Compound	Space group	Case	experimental value	Functional	Remark	Result
In2AlPSb2	P3m1	(11-20) surface, 4.4 Å film	-	PBEsol	-	average nearest-neighbor distance 2.559 angstrom; film thickness measured between the outermost atomic centers 3.199 angstrom; shortest interatomic distance 2.306 angstrom
FeAsS	P21/c	(010) surface, 14.0 Å film	-	PBEsol	doubtful	ionisation energy 4.77 eV
TaNb₅As₃P₃	No. 8	Si at the As position (Si_{As}) (next to 4 Nb and 2 Ta), 11.1% Si doping	-	PBEsol	-	unit-cell parameter a 11.89 angstrom; b 3.384 angstrom; unit-cell parameter c 10.12 angstrom; average distance from the dopant site to its 6 nearest neighbors 2.590 angstrom; ΔV/V (per-atom volumes) -0.239 %
MgLiBi	F-43m	(110) surface, 9.3 Å film	-	PBE	doubtful: the cells may differ in a second way, such as a distortion that only some of them made, so their differences needn't come from the stated change	average nearest-neighbor distance 2.852 angstrom; film thickness measured between the outermost atomic centers 8.016 angstrom; shortest interatomic distance 2.817 angstrom
InVC₂	No. 160	-	-	BLYP	doubtful: it includes the strain energy of another functional's geometry	formation energy 0.47 eV per atom
D023 zirconium trialuminide(100) surface	No. 139	film thickness 10.0 Å	ZrAl3 (phase not stated): work function 3.31 eV (1400 K, approximate)	r2SCAN	-	work function 4.34 eV
L12 LaTl3	Pm-3m	Hg substituting for Tl, 1 in 24	-	PBEsol	-	energy of substitution 0.00 eV
Ca₉Sn₂GeO₃	No. 164	-	-	LDA	doubtful: it includes the strain energy of another functional's geometry	formation energy -1.81 eV per atom
MgSn₂O₅	No. 63	-	-	HSE06@PBE	-	computed electronic band gap 3.55 eV
AlInO₃(112̄0) surface	No. 161	film thickness 10.4 Å	-	HSE06@PBE	-	E_vac − E_CBM 4.65 eV
phenacite-type germanium nitride(0001) surface	-	film thickness 6.2 Å	-	PBE	-	ionisation energy 6.09 eV
PbS	I4/mmm	Cl substituting for S, under -0.5% of biaxial strain in the (001) plane, 1 in 16	-	MACE-MPA-0 (machine-learned potential)	-	energy of substitution -0.58 eV
HfTaTe₄	No. 10	-	-	rev-vdW-DF2	doubtful: a reported test of magnetic order or of stability may not show what is said of it	density of states within about 0.4 eV of the Fermi energy 0.504 states/eV per atom
TiBrCl	P4/nmm	-	-	LDA	-	lowest optical-branch frequency at the BZ center (negative for an imaginary mode) 16.12 cm⁻¹
Hf₂ZrSeS₅	-	neutral Hf-on-Zr antisite defect (Hf_{Zr}) in a sheet, 36-atom supercell	-	HSE03	-	ionisation energy 6.64 eV
NiSi2	Fm-3m	(110) surface, 7.7 Å film	-	revPBE	doubtful: it includes the strain energy of another functional's geometry	surface formation energy 1.05 J/m2